First-principles data

cyclic C(CCH)CHCHCHCHCH adsorbed on the Mo(110) surface by rev-vdW-DF2 → shortest bond from adsorbate C to surface Mo 2.10 Å, longest C-C bond length within the adsorbate 1.48 Å